First-principles data

Formula, Symmetry, System, Functional, Density of states N(E) averaged over approximately E_F ± 0.2 eV [states/eV per atom], avg. Fermi velocity v_F [10⁵ m/s], Strain energy per atom [meV/atom], "Average in-plane normal stress (+ tensile, − compressive) [GPa]"
trigonal In2Se, P-3m1, -0.5% biaxial strain parallel to (11-20), DFT (PBEsol), 0.311, 9.130, 0.337, -0.385